First-principles data

Task: estimate the r2SCAN result for Sb replacing As at a full screw dislocation in GaAs [#216] (Burgers vector 1/2⟨110⟩, line along ⟨110⟩, core structure: glide set, reconstructed with a double period, one defect per 16.0 Å of line).
Answer: distance from Sb to its nearest atom (at the core, charge 0) 2.59 Å, Löwdin charge of Sb (at the core, charge 0) 0.32 e, distance of its best site from the core's centre (charge 0) 0.7 Å and excess Voronoi volume of its best site in the clean core (charge 0) 5.6 %